First-principles data

Q: What does PET-OMat-S (machine-learned potential) give for FeCo3B4 (space group Pm)?
A: The formation enthalpy is -0.4 eV per atom.

Q: What does r²SCAN give for AuEuP (space group I-4m2)?
A: The K_0 is 79 GPa.

Task: estimate the rev-vdW-DF2 result for PbSe (space group Cmcm).
Answer: CBM effective mass 0.12 m_e
Measurements on PbSe (NaCl type, Fm-3m) find an electron mass of 0.3 m_e (300 K, density-of-states).

Q: What does HSE06 give for TiCr2NbO8 (space group C222)?
A: The computed energy gap is 0.0 eV.

Task: estimate the HSE06 result for Co2Ag3Al3 (space group P4/mmm).
Answer: density of states N(E) averaged over approximately E_F ± 0.2 eV 0.221 states/eV per atom, spin polarization near the Fermi level -3.58 % and maximum local spin moment 1.582 Bohr magnetons

Q: What does rMS-RPBEl give for Zr2MoHfSi4 (space group Pmmm) (remark: doubtful: it includes the strain energy of another functional's geometry)?
A: The formation enthalpy is -0.4 eV per atom.

Task: estimate the LDA result for MnMg2Se3 (space group Imm2) (all spins aligned parallel).
Answer: magnetization M 0.8 μ_B/atom

Q: What does HISS give for Co3Fe (space group P4/mmm) (remark: not the ground state)?
A: The computed energy gap is 0.0 eV.

Q: What does LDA give for GaBiTeO6 (space group P312) (remark: doubtful)?
A: The CBM effective mass is 0.51 m_e.

Task: estimate the r²SCAN result for Zn2SnSiO6 (space group R3).
Answer: formation enthalpy -2.0 eV per atom

Q: What does r²SCAN+rVV10 give for HfSTe (space group R-3m) (under an applied pressure of 4 GPa)?
A: The unit-cell parameter a is 3.717 Å, the lattice constant c is 36.54 Å, the density is 7.705 g/cm³, the mean nearest-neighbour (NN) spacing is 2.626 Å, the shortest center-to-vertex distance in the Hf coordination polyhedron is 2.510 Å and the longest Hf bond length in the first coordination shell is 2.510 Å.

Task: estimate the r²SCAN result for TaZrHfSe6 (space group P3m1).
Answer: density of states N(E) averaged over approximately E_F ± 0.2 eV 0.291 states/eV per atom